Calculated properties

α-cristobalite SiO2(101) with 4.9 Si-CH3 per nm², etch step (*O)3Si(CH3) + HF(g) → (*O)3SiF + CH4(g) (HF replacing CH3), cell area 1.63 nm²
functional: transition-state theory on rev-vdW-DF2//r2SCAN+rVV10
remark: r2SCAN+rVV10 missed its lab check on barriers
log10 of the rate of crossing the barrier in s⁻¹ (from the gas at 1 Torr, per free site, 25 °C): -22.4
log10 of the rate of crossing the barrier in s⁻¹ (from the gas at 1 Torr, per free site, 250 °C): -11.8
log10 of the rate of crossing the barrier in s⁻¹ (from the gas at 1 Torr, per free site, 600 °C): -6.0
log10 of the rate constant of crossing the barrier in s⁻¹ (from the adsorbed state, 25 °C): -19.4
log10 of the rate constant of crossing the barrier in s⁻¹ (from the adsorbed state, 250 °C): -6.0
log10 of the rate constant of crossing the barrier in s⁻¹ (from the adsorbed state, 600 °C): 1.1